Calculated properties

* ordered Ba0.25Sr0.75C2 (C2, #5): optB88-vdW (remark: doubtful: it includes the strain energy of another functional's geometry) energy of mixing from BaC2 and SrC2 in the C2/c structure 4.961 meV/atom